Formula, Symmetry, Method, E_f [eV atom⁻¹]
Cr₃V₃C, "Fd3̄m, no. 227", r²SCAN, -0.09
AlMgLa₂Se₅, "Cmc2₁, no. 36", r2SCAN+rVV10, -1.77